First-principles data

1. (110) tetragonal MoCo$_3$Al$_2$ surface (No. 123), slab thickness = 5.8 Å: hybrid DFT (HSE06) mean density of states in a window of roughly ±0.2 eV centred on E$_F$ 0.464 states/eV per atom
2. LaHI$_2$, neutral La monovacancy ($\mathrm{V_{La}}$) in a sheet, supercell size: 64 atoms, reference: pure elements: DFT (PBEsol) formation energy E$_f$ 9.8 eV